Q: What does DFT (r2SCAN) give for a (30-31) slab of iron aluminum silicide (Fe₃AlSi₂) (space group #191)?
A: The WF is 4.39 eV.